Simulation summary

compound  system  method  remark  result
gas-phase dissociative ionization e⁻ + Ir(CO)(PMe3) → Ir(PMe3)⁺ + CO + 2 e⁻  -  ωB97M-V//ωB97X-D3(BJ)  not checked against measurements  thermochemical onset at 0 K 8.78 eV
gas-phase ion-pair formation e⁻ + GeCl4(PMe3) → GeCl4⁻ + PMe3⁺ + e⁻  -  B2GP-PLYP-D3(BJ)//ωB97X-D3(BJ)  not checked against measurements  thermochemical onset at 0 K 6.30 eV
cubic BN  Mg interstitial (Mg_i), with the pure elements as reservoirs  DFT-HSE06  a lower state may be missing; not checked against measurements  ΔHf (EF = E_VBM + Eg/2) 13.45 eV; equilibrium charge state for a mid-gap Fermi level 2 e; E_form at the VBM (q = +2) 7.66 eV; E_form at the VBM (q = +1) 11.24 eV; E_form at the VBM (q = 0) 15.49 eV
L10 PtHg  r2SCAN structure  LAK  -  average Fermi velocity 12.4 ×10⁵ m/s
gaseous MoO2Cl(NEtMe)⁻  doublet, anion of: chloro(ethylmethylamido)dioxomolybdenum  ωB97X-D3(BJ)  -  zero-point energy 3.195 eV
gas-phase electron-impact dissociative ionization e + BCl2(OH2) → BCl(OH2)⁺ + Cl + 2e  -  CCSD(T)//ωB97X-D3(BJ)  not checked against measurements  thermochemical onset at 0 K 11.00 eV
gas-phase reaction SiCl(CH3)3 + Si(NH2)(OSiH3)3 → Si(CH3)3(NH2) + SiCl(OSiH3)3  second reactant: a molecular model of an amino group on oxide; surface modeled: silicon oxynitride  PW6B95-D3(BJ)//ωB97X-D3(BJ)  not checked against measurements  TS enthalpy at 298 K relative to separated reactants (singlet pathway, step 1 of 2) 67.3 kJ/mol
adsorbed SnCl4 on clean Pnma NiSi(010), with b the shortest cell edge  coverage 0.89 per nm², intact  r²SCAN+rVV10  not checked against measurements; partly dissociated, with a bond stretched by over 18%; the thin slab distorts; the surface is metastable, as it has a lower form; at best metastable, as a reacted form is lower in r2SCAN+rVV10  adsorption energy (negative if bound) -3.70 eV